r2SCAN+SOC gives MoMgZn2 [P4/mmm] a volume of 15.5 Å³/atom.
vdW-DF-C09 predicts that BaMgIn₃ [I-4m2] (-0.5% biaxial strain in the (001) plane) has a density of states within about 0.2 eV of the Fermi level of 0.311 states/eV per atom, an energy relative to the unstrained cell of 0.249 meV/atom and a mean in-plane stress, positive in tension of -0.373 GPa.
HSE06 hybrid DFT predicts that Ti₂W₂C₃ [Imm2] has a density of states within about 0.2 eV of the Fermi level of 0.295 states/eV per atom.
GGA-PBEsol gives B₂AsSb [R3m] (remark: without LO-TO splitting) a highest zone-center phonon of 674 cm-1.